{"compound": "Cs₅AuAsP", "space_group": "No. 166", "system": "R-3m order with 0% unlike pairs", "method": "r2SCAN", "volume [Å³ per atom]": 39.3}
{"compound": "Ir₅GaAl₄", "space_group": "No. 123", "system": "+1.5% shear strain between [110] and [001]", "method": "r2SCAN", "mean distance to the nearest neighbour [Å]": 2.579, "shortest distance from Ir to its first shell of neighbours [Å]": 2.577, "longest distance from Ir to its first shell of neighbours [Å]": 2.637}
{"compound": "H₈N₂ClF", "space_group": "No. 216", "method": "LDA", "remark": "doubtful: it includes the strain energy of another functional's geometry", "energy of formation [eV per atom]": -0.95}
{"compound": "VAu₃", "space_group": "No. 221", "system": "on the lattice of VRh3", "method": "OFR2", "density of states within about 0.2 eV of the Fermi level [states/eV per atom]": 0.759, "mean Fermi velocity [10⁵ m/s]": 2.783, "spin polarisation near the Fermi level [%]": 27.01, "largest spin moment on one atom [μB]": 2.503}